DFT results

Compound, Symmetry, Case, Method, Remark, Result
CH₂OH* fragmentation step giving CH₂* + OH* on a CoSi₂(110) slab with an Co/Si mixed termination, -, -, rev-vdW-DF2, this method missed its lab check, transition-state energy relative to the adsorbed reactant 0.42 eV
a single Ta adatom at a B step (with a triangular microfacet) of Co(0001), -, -, transition-state theory on RPBE, the same calculation in r2SCAN+rVV10 missed its lab check on barriers, hop frequency per pathway on the terrace at 25 °C 1.3e+08 s⁻¹; hop frequency per pathway on the terrace at 100 °C 9e+08 s⁻¹; hop frequency per pathway on the terrace at 250 °C 8.2e+09 s⁻¹; hop frequency per pathway on the terrace at 400 °C 2.8e+10 s⁻¹
amorphous oxide of In and Ga in the atomic ratio 2:1, -, "Ga atom (bonded to 4 O; 3.70 Å from the defect) at interstitial H (charge -1; as H on metal; nearest metals In at 1.9 Å, In at 2.3 Å, Ga at 3.0 Å, Ga at 3.1 Å and In at 3.2 Å)", r²SCAN, "such values missed their lab check; a learned potential made the glass; usually not the lowest form at this charge; the sign means little, as η is near 1", C_Q (e²qQ/h) of ⁷¹Ga -13.9 MHz; electric-field-gradient (EFG) asymmetry η 0.95
zircon-type ZrSiO₄, -, "phosphorus–yttrium defect pair (P_Si–Y_Zr), charge +1, spin 1/2, about Cs symmetry, nucleus: Y with 8 O at 2.20 to 2.50 Å, part of the defect, 2.5 Å from the atom with the most spin", PBEsol on HSE06 geometries, the isotropic part lacks core polarization, A_iso(⁸⁹Y) 1.81 MHz; axial component b of the ⁸⁹Y hyperfine tensor (where A∥ = a + 2b) 0.03 MHz
F⁻-mediated splitting of Si(OH)₂F-GeH₃ (SiGe model cluster) at its Si–Ge bond under aqueous conditions, -, "associative attack at 1 molar etchant, with 3 more water molecules included explicitly", ωB97M-V/C-PCM//B3LYP-D4, this method missed its lab check; the change with temperature is unreliable; ωB97M-V's barriers for Ge and SiGe are far above those from measured etch rates, common logarithm of the transition-state theory (TST) rate per bond per second in 1 molar etchant at 80 °C 8.6
hexagonal La₂O₃, -, "nitrogen–nitrogen defect pair (N_O–N_O), +3 charge state, spin-1/2, at O sites with 4 and 4 La neighbors at average distances of 2.39 and 2.39 Å respectively, near-Ci symmetry", PBEsol on HSE06 geometries, -, total spin-up minus spin-down population of the La atoms 0.11 electrons; total spin-up minus spin-down population of the N atoms 0.76 electrons; total spin-up minus spin-down population of the O atoms 0.13 electrons
ZnInGaO4, R3m, "As on O's site, ordered model, (1 Ga + 3 Zn)-coordinated O site, charge -1, no free-carrier scattering, 1e20 defects/cm³, averaged over directions", PBEsol (partly with r2SCAN force constants) + T-matrix and Boltzmann transport, "the same calculation in r2SCAN missed its lab check on dopants that give free carriers; the defect's scattering is probably a little low; the change in the bonds probably reaches beyond the atoms calculated; the real, disordered material conducts heat much less well", lattice thermal conductivity (LTC) at T = 200 K 24.9 W/m·K; lattice thermal conductivity (LTC) at T = 400 K 12.0 W/m·K; lattice thermal conductivity (LTC) at T = 600 K 8.16 W/m·K
NiAl, Pm3̄m, "interstitial-substitutional H-O pair, with O replacing Ni and displaced from the ideal lattice site,, CsCl prototype, 108-site cell, d = 2.09 Å, non-overlapping host neighbour shells, H neighbours: 1 Ni, O neighbours: 4 Al + 1 Ni", r²SCAN, not checked against measurements; the lone H has another site of nearly the same energy; may include binding to the vacancy beside O, binding energy of the complex (positive if association is favoured) 0.256 eV
amorphous oxide of In and Ga in the atomic ratio 1:2, -, "Ga atom (bonded to 5 O; 3.69 Å from the defect) at interstitial H (charge +1; as a hydroxyl; nearest metals Ga at 2.5 Å, Ga at 2.7 Å, Ga at 2.7 Å, In at 2.7 Å and Ga at 3.3 Å)", r²SCAN, such values missed their lab check; a learned potential made the glass, C_Q (e²qQ/h) of ⁷¹Ga -22.9 MHz; electric-field-gradient (EFG) asymmetry η 0.26
tetragonal SrTiO3, I4/mcm, "Os on Ti's site, net spin 0 μB at charge +4 and 1 μB at charge +3", HSE06, depends on the cell's size; may include a distortion of the host itself, "mass-weighted structural difference ΔQ = (Σ mi ΔR_i²)^½ between charge states +4 and +3 1.62 amu^½ Å; max. atomic displacement, +4/+3 0.07 Å"
MgO, Fm-3m, "Tc on Mg's site, net spin 2 μB at charge +1 and 1 μB at charge 0", HSE06, "the carrier changes its orbital on the way; from an extrapolated curve; such barriers missed their lab check, and real ones can be far lower", "classical electron-capture energy barrier from the crossing of the configuration-coordinate curves, initial charge +1 0.33 eV; classical h⁺ capture barrier (CCD curve crossing, q_initial = 0) 1.74 eV"
otherwise H-covered diamond(001)-2×1, -, "reaction C2H2(g) → C2H2* (addition to dangling bonds; one C atom bonds to the bare site) at a bare C atom, a neighbouring C bears H, 1.01 nm² cell", transition-state theory on HSE06-D3(BJ)//r2SCAN+rVV10, r2SCAN+rVV10 missed its lab check on barriers, "decadic logarithm of the rate per available site in 1/s, from the gas phase over the barrier, at 1 Torr and 700 °C 3.1; decadic logarithm of the rate per available site in 1/s, from the gas phase over the barrier, at 1 Torr and 900 °C 3.2; decadic logarithm of the rate per available site in 1/s, from the gas phase over the barrier, at 1 Torr and 1100 °C 3.3"
Zn diffusing along the Σ11 (113)[11̄0] STGB of fcc Rh, -, -, GGA-PBEsol, the same calculation in r2SCAN missed its lab check, Zn–V pair migration energy along [11̄0] (Rh sites) 0.99 eV; Zn–V pair migration energy along [332̄] (Rh sites) 1.85 eV
amorphous phase of In-Ga-Zn-O with 10:1:1 cation stoichiometry, -, "In atom (bonded to 5 O; 3.50 Å from the defect) at an O vacancy with one H 2.5 Å away (charge -1; as H on metal; the missing O was bonded to 2 In and 1 Ga; the metals nearest to the vacant site are In at 1.4 Å, Ga at 1.6 Å, In at 2.2 Å, In at 3.2 Å and In at 3.5 Å)", r²SCAN, "such values missed their lab check, which had only other elements; a learned potential made the glass; metals trap two of the electrons, and in HSE06 such forms are almost never as stable as charge +1", ¹¹⁵In quadrupolar coupling constant C_Q -214 MHz; electric-field-gradient (EFG) asymmetry η 0.64
amorphous phase of In-Ga-Zn-O with 1:1:2 cation stoichiometry, -, "Zn atom (bonded to 4 O; 2.55 Å from the defect) at an O vacancy (charge +2; the missing O was bonded to 1 Ga and 2 Zn; nearest metals Zn at 2.4 Å, Zn at 2.5 Å, Ga at 3.0 Å, Zn at 3.1 Å and Ga at 3.3 Å)", r²SCAN, such values missed their lab check; a learned potential made the glass, ⁶⁷Zn quadrupolar coupling constant C_Q 45.1 MHz; electric-field-gradient (EFG) asymmetry η 0.27
C_Si at the coincidence-site interface between C54 TiSi₂(001) and bilayer graphene, -, "most stable site, one solute atom per 0.59 nm², matched at 1:4 surface cells, rotated by 0.1°, graphene strained by -2.8% and -3.4%, with a the shortest axis and c the longest", r2SCAN+rVV10, "an idealized interface, with no sites tried inside the graphene", smallest C-Si spacing around the C solute 1.86 Å; smallest C-Ti spacing around the C solute 2.05 Å; q_Bader of the C solute -1.96 e; atomic volume of the C solute (Voronoi) 15.2 Å³
gas-phase protolysis Rh(EtCp)(cod) + HCl → Rh(cod)Cl + EtCpH, -, "EtCpH: 1-ethylcyclopentadiene, cod: 1,5-cyclooctadiene", ωB97X-D3(BJ), -, internuclear separation of the reacting Rh–C bond in the first reactant 2.21 Å; Rh–C Mayer bond order in the first reactant (reacting bond) 1.80; Hirshfeld charge of Rh in the first reactant 0.35 e; length of the reacting H–Cl bond in the second reactant 1.28 Å; Mayer bond order of the second reactant's reacting hydrogen–chlorine bond 0.99
(111)-oriented GaAs surface, F4̄3m, "19.6 Å thick slab, stepped cut, 8.02 × 8.02 Å surface cell, γ = 60°, topmost Ga atom on one of the two faces", r²SCAN, may depend on the slab's thickness, "Bader charge (lower of 2 distinct values) 0.62 e; net Bader charge, the higher of its 2 different values 0.63 e; distance from gallium to the closest arsenic atom (lesser of 2 distinct values) 2.398 Å; nearest-neighbor Ga–As distance (larger of 2 distinct values) 2.525 Å"
a-SiO₂ functionalized with OH at 4.1 groups/nm², -, "C atom (in a molecule with no bond to the surface; bonded to H and 2 C; one of 5 alike) of intact adsorbed aniline, surface coverage 0.69 nm⁻²", r2SCAN ΔSCF on r2SCAN+rVV10 geometries, "not checked against measurements; one small patch, and a learned potential made the glass; the surface is metastable, as it has a lower form", "C 1s core-level shift (CLS) vs. C bonded to H and 2 C in gas-phase aniline, averaged over 5 such atoms 0.06 eV; initial-state part of the C 1s shift (relative to C bonded to H and 2 C in gaseous aniline, a mean over 5 such atoms) 0.77 eV; final-state (screening) part of the C 1s shift (relative to C bonded to H and 2 C in gaseous aniline, a mean over 5 such atoms) -0.71 eV"
MoSi₂, P6₂22, "C40 phase, under uniaxial tensile stress along [0001]", r²SCAN, "not checked against measurements; treated as a metal, though r2SCAN gives it a small gap; approximate; only a few wavevectors were tested", true stress at the onset of the first instability (soft phonon mode) 31.0 GPa; engineering strain at which the crystal first becomes unstable in tension 14.9 %
amorphous phase of In-Ga-Zn-O with 5:1:6 cation stoichiometry, -, "Zn atom (bonded to 4 O; 3.31 Å from the defect) at an O vacancy holding two H (charge +2; as one H on metal and a hydroxyl; the missing O was bonded to 4 Zn; nearest metals Zn at 1.9 Å, Zn at 1.9 Å, Zn at 2.0 Å, Zn at 2.0 Å and Ga at 3.6 Å)", r²SCAN, such values missed their lab check; a learned potential made the glass, ⁶⁷Zn quadrupolar coupling constant C_Q 22.5 MHz; electric-field-gradient (EFG) asymmetry η 0.35
the reaction Sc(MeCp)* + H* → Sc* + MeCpH* on Sc/Si-terminated ScSi(010) (axes c < a < b), -, MeCpH: 1-methylcyclopentadiene, harmonic transition-state theory on RPBE//rev-vdW-DF2, "the saddle is only one stage's, and another may be higher; a lower path, on which other bonds change too, may exist; DFT didn't follow the whole path", "lg(kf/s⁻¹) at 200 °C, site-normalised, unit coverages -15.7; lg(kf/s⁻¹) at 300 °C, site-normalised, unit coverages -10.7; lg(kf/s⁻¹) at 400 °C, site-normalised, unit coverages -7.2; log10 of the reverse rate constant in s⁻¹ at 300 °C, per site at unit coverages 8.2"
NH₃* → NH₂* + H* on Mo(110) already carrying 3.6 × 10¹⁴ PF₃/cm², -, surface cell area 1.12 nm², rev-vdW-DF2, this method missed its lab check on clean surfaces' barriers; any barrier to entering the layer is left out, ETS relative to the gas-phase reactant -0.60 eV
Pt solute at the (112̄1)[11̄00] symmetrical tilt grain boundary in hcp Ru, -, "Ru-site substitution at the loosest site, GB area per solute 0.84 nm²", r²SCAN, this method missed its lab check, E_seg relative to a substitutional site in bulk Ru (negative if bound) -0.12 eV